CdNiLa in Cmcm by PBEsol -> net spin moment 0.00 Bohr magnetons per atom
SnTiCa2Ge2O10 in P-1 by G0W0 with the Bethe-Salpeter equation (from r2SCAN) -> computed optical bandgap at the G0W0/BSE level 4.12 eV, lowest zero-momentum exciton energy EX (G0W0/BSE) 4.17 eV, computed exciton binding energy included in the optical gap 1.55 eV
PtRhMn6 (112) surface in P4/mmm by r²SCAN -> E_surf 1.67 J/m^2
RhScTe in F-43m by the RPA on a second structure type (on r2SCAN's orbitals) -> relative energy ΔE of the ZrBeSi structure type (RPA) 333 meV per atom